Simulation summary

TaMo2N3 (space group R32, no. 155) by r2SCAN+rVV10 -> calculated bandgap energy 0.00 eV